DFT results

At the HSE06 level, the (001) surface of YPo (space group Fm-3m) (6.2 Å film) shows a theoretical VBM–CBM gap of 0.00 eV.
According to PBEsol, the (11-20) trigonal In2AlN3 surface (space group P-3m1, trigonal) (7.9 Å thick layer) has a theoretical VBM–CBM gap of 0.00 eV.
At the r²SCAN level, the (11-20) surface of TiSiC2 (space group P3m1) (8.1 Å film) shows a theoretical VBM–CBM gap of 1.21 eV.
According to HSE06, the (010) surface of Tl2ZrSe3 (space group P21/m) (6.0 Å film) has a theoretical VBM–CBM gap of 2.15 eV.
According to vdW-DF-cx, tetragonal Sc2As (space group P4/nmm, tetragonal) has a theoretical VBM–CBM gap of 0.00 eV.
At the r²SCAN level, a (110) film of Fr3Bi (about 10 Å thick, with Li for the outermost Fr) shows a theoretical VBM–CBM gap of 0.00 eV.
At the GW (G₀W₀@HSE06) level, tetragonal AgZn2AlS4 (space group I-42m, tetragonal) shows a theoretical VBM–CBM gap of 3.59 eV.
At the HISS level, the (11-20) trigonal SrCaAg2As2 surface (space group P-3m1, trigonal) (11.1 Å thick layer) shows a theoretical VBM–CBM gap of 0.75 eV.
According to r²SCAN+rVV10, HfCoNiZn (space group F-43m) has a theoretical VBM–CBM gap of 0.00 eV.
According to HSE06, the (0 0 1) orthorhombic Sr2Ga3 surface (space group Cmcm, orthorhombic) (6.5 Å thick layer) has a theoretical VBM–CBM gap of 0.00 eV.
At the PBEsol+D3(BJ) level, an atomically thin sheet of orthorhombic MgSn2O3 (space group Pmmn, orthorhombic) (2-layer-thick film) shows a theoretical VBM–CBM gap of 1.49 eV.
According to PBEsol+DMFT, the (0 1 0) orthorhombic Ti3Ru surface (space group Cmcm, orthorhombic) (4.4 Å thick layer) has a theoretical VBM–CBM gap of 0.00 eV.